Calculated properties

| Crystal | Space group | System | Theory | Remark | Result |
|---|---|---|---|---|---|
| substitutional Ag at the Si site 5.1 Å below the Si/Ti-terminated Ti5Si3(0001) surface | - | - | RPBE on rescaled rev-vdW-DF2 geometries | the same calculation in rev-vdW-DF2 missed its lab check on pure metals | substitutional energy of Ag at the Si site (μ_Ag and μ_Si from the pure solids) 2.83 eV |
| isolated slab with 8 metal-atom layers built from bulk ferroelectric Pca21 Hf0.5Zr0.5O2 in the (101) orientation | - | polar axis c, Hf and Zr in alternating planes, -1.5% biaxial strain, 1 × (OH⁻ on the positive face and H⁺ on the negative face) per 36 Å² cell | HSE06 on r²SCAN+rVV10 geometries | not checked against measurements; the bare film is only metastable; sensitive to the arrangement of H | ionisation energy change ΔIE from the bare film (bulk band-edge reference, two-face average) -0.45 eV |
| oxidative addition of HF to Rh(acac)(CO) to form RhH(acac)F(CO) in the gas phase | - | acac: acetylacetonate | ωB97X-D3(BJ) | - | q(Rh) (Hirshfeld, reactant 1) 0.26 e; length of the fluorine–hydrogen bond that reacts in the second reactant 0.93 Å; Mayer's bond order for the reacting fluorine-hydrogen bond in the second-listed reactant 0.97; q_Hirshfeld(F) in reactant 2 -0.22 e |
| In-Ga-O in the amorphous phase (In:Ga at. ratio 1:2) | - | O atom (bonded to 3 Ga; 3.12 Å from the defect) at an O vacancy with one H 3.4 Å away (charge +1; as H on metal; the missing O was bonded to 1 In and 3 Ga; the metals nearest to the vacant site are Ga at 1.8 Å, Ga at 2.0 Å, Ga at 2.2 Å, In at 2.7 Å and Ga at 3.3 Å) | LAK on r²SCAN geometries | such values missed their lab check; a learned potential made the glass | C_Q(¹⁷O) 5.05 MHz |
| reaction Cu(hfac)(vtms)(g) + 3 Al(CH3)3(g) → CuAl2(s) + Al(hfac)(CH3)2(g) + vtms(g) + 7/8 CH3CCH(g) + 35/8 CH4(g) | - | hfac: hexafluoroacetylacetonate, vtms: vinyltrimethylsilane, SiC5H12 | CCSD(T) with measured sublimation enthalpies and rev-vdW-DF2's formation energy of the solid | - | heat of reaction at 298 K (ΔH) -2.50 eV |
| reduced-density amorphous InGaZnO4 (ρ = 4.75 g cm⁻³) | - | In atom (neighbours O at 2.07, 2.11 and 2.12 Å; nearest metal Ga at 2.96 Å; 1.72 Å from the defect) with the most spin in its sphere at an O vacancy with one H 4.1 Å away (charge 0; as H on metal; the missing O was bonded to 1 In and 2 Ga; the metals nearest to the vacant site are In at 1.7 Å, Ga at 2.3 Å, Zn at 2.3 Å, Zn at 3.8 Å and Ga at 3.8 Å) | HSE06 on r²SCAN geometries | a learned potential made the glass; this form is never the stable one in HSE06 | l = 0 component of the spin population in the atom's PAW augmentation sphere 0.197 electrons; atomic p spin population (PAW sphere) 0.095 electrons; d-projected spin population within the atomic PAW sphere 0.003 electrons |
| SnO2 (tetragonal, P42/mnm) with 4.17% Te occupancy of the Sn site (1.1×10²¹ cm⁻³) | - | periodic dopants in charge state q = 0, undoped lattice parameters from r2SCAN, w/o SOC | TASK on r²SCAN geometries | not checked against measurements | calculated mean height above the valence band edge of the impurity band in the forbidden gap 1.70 eV; calculated minimum energy E_min of the impurity-derived gap states (vs. VBM) 1.42 eV; calculated highest energy of the in-gap dopant band relative to the VB edge 1.78 eV; occupancy of the in-gap impurity band 100 %; degree of localisation on Te of the impurity band in the gap 27 %; projection of the in-gap impurity band onto the atoms adjacent to Te 53 % |
| Si self-diffusion along the Σ11 (113)[1-10] symmetric tilt grain boundary in diamond-cubic Si | - | q = 0 | HSE06 | not checked against measurements; not relaxed in its magnetic state | Si monovacancy formation energy 3.44 eV |
| gas-phase reaction Y(OMe)3 + NH3 → Y(NH2)(OMe)2 + MeOH | - | - | ωB97M-V//PBE0-D3(BJ) | not checked against measurements | reaction Gibbs energy, Δ_rG, at T = 700 K and p = 1 bar 66 kJ/mol |
| GaAl3P4 | P-43m | Zr on Al's site, an ordered alloy, in the growth that favours it most, with chemical potentials relative to the elements of -2.08 eV for Zr and -0.45 eV for Al | r²SCAN with HSE06 band edges | not checked against measurements | formation energy in the +1 charge state with the Fermi level at the valence band maximum 1.17 eV; formation energy in the -1 charge state with the Fermi level at the valence band maximum 5.34 eV; energy of defect formation with the Fermi level at the gap centre 2.32 eV |
| gold (Au) | Fm-3m | N bound to a monovacancy, nitrogen with 3 Au in its first coordination shell | r2SCAN | not checked against measurements | interstitial N–vacancy binding energy without zero-point correction (positive = attractive) 0.11 eV; interstitial N–vacancy binding energy including zero-point energy (positive = attractive) 0.12 eV |
| hydroxyl-terminated α-Al2O3(0001) (15.3 μ-OH/nm²) | - | band of the O-H stretch of hydrogen-bonded OH bonded to two Al (the 4th highest in wavenumber of 4 such; one mode per cell) at the reacting site after the step O-H* + (O)2HfCl2* → (O)3HfCl* + HCl (earlier: HfCl4 binds at O-H and loses Cl as HCl, then the grafted group loses Cl as HCl to another O-H), supercell cross-section 1.4 nm² | rev-vdW-DF2 | the product may have lower forms | mean bond distance of the stretching bonds 0.980 Å |
| iridium (Ir) | Fm-3m | cleavage along a (111) plane doped with Cd at Ir sites, cadmium sheet concentration 3.91/nm², equivalent to 1 in every 4 primitive planar cells, neutral supercell, split at an interlayer distance of 2.22 Å | PBEsol on rescaled r²SCAN geometries | not checked against measurements | relaxed W_sep (total for the two surfaces) 4.38 J m-2 |
| WF6 on H-terminated Ge(111), all top-layer Ge dangling bonds capped by H | - | undissociated, 0.80 molecules/nm² | r²SCAN+rVV10 | the gap nearly closes, so it's sensitive to the cell and method | surface deformation energy 0.01 eV; adsorbate distortion energy 0.01 eV; interaction energy between the deformed adsorbate and the deformed surface -0.27 eV; nonlocal dispersion contribution to the adsorption energy -0.18 eV |
| α-cristobalite SiO2(101) surface with 4.9 single silanol groups/nm² | - | reaction O-Si(SiCl3)Cl(OH)* + H2O → O-Si(SiCl3)(OH)2* + HCl (co-reactant's ligand exchange; following O-H* + Si2Cl6 → O-Si(SiCl3)Cl2* + HCl and then O-Si(SiCl3)Cl2* + H2O → O-Si(SiCl3)Cl(OH)* + HCl; the grafted Si is bonded to one O of the surface; SiCl3 = trichlorosilyl), slab area 1.63 nm² per cell | r²SCAN+rVV10 | - | saddle-point distance R(Si···O) of the bond formed in the reaction 1.73 Å; saddle-point distance R(H···O) of the bond formed in the reaction 1.37 Å; saddle-point distance R(H···Cl) of the bond formed in the reaction 1.84 Å; transition-state O-H bond length, shorter of the two bonds broken 1.04 Å; transition-state O-H bond length, longer of the two bonds broken 1.08 Å; TS bond length of the scissile Si-Cl bond 2.89 Å |
| layered hexagonal (held flat) Zn0.67Mg0.33O with La on 12.5% of the cation sites and compensating vacancies on 6.25% of the cation sites | - | stress-free, one quasi-random Zn23Mg16La6O48 cell | r²SCAN+rVV10 | - | Q_Bader(Zn), mean 1.28 e; Q_Bader(Mg), mean 1.74 e; Q_Bader(La), mean 2.05 e; Q_Bader(O), mean -1.45 e |